Crystal	Space group	Functional	Energy separation between the two highest valence bands [eV]
rhombohedral Na4HoSc3Se8	R-3m	r2SCAN meta-GGA	0.00
KS2O3	Cc	r2SCAN meta-GGA	0.00
hexagonal Dy2OSeF2	P63/m	r2SCAN meta-GGA	0.00
Pb2Fe(CN)6	P-3	r2SCAN+rVV10	0.00
LiIrCdH6	F-43m	r2SCAN meta-GGA	0.02
tetragonal Na2NdHoO4	I-4m2	r2SCAN meta-GGA	0.00
orthorhombic KInSe	Cmcm	r2SCAN+rVV10	1.69
trigonal AgPbScF6	P-31c	r2SCAN meta-GGA	0.00
triclinic C12H10N4O3	P-1	r2SCAN+rVV10	0.11
triclinic C26H10F2N4Se2	P-1	r2SCAN+rVV10	0.42
triclinic C18H14N2O4	P-1	r2SCAN+rVV10	0.01
monoclinic sodium monogermanide	P21/c	r2SCAN meta-GGA	0.00
K2TlZn2F7	I4/mmm	r2SCAN meta-GGA	0.50
monoclinic calcium pyrotantalate	C2/m	r2SCAN meta-GGA	0.13
Cu2BeBr4	I-42m	r2SCAN meta-GGA	0.00
cubic RaSnO3	Pm-3m	r2SCAN meta-GGA	0.00
MgCdSn2P4	I-4	r2SCAN+rVV10	0.00
cubic lithium sulphide	-	r2SCAN meta-GGA	0.00
orthorhombic InPS4	C2221	r2SCAN+rVV10	0.25
orthorhombic Ba3PtSe2	Immm	r2SCAN+rVV10	0.01
Ag2Mg3F8	C2/m	r2SCAN meta-GGA	0.00
orthorhombic KCa2TcN4	Pmn21	r2SCAN meta-GGA	0.00
tetragonal LaAsOSe2	P4/nmm	r2SCAN+rVV10	0.00
monoclinic TbScGe2O7	C2	r2SCAN meta-GGA	0.10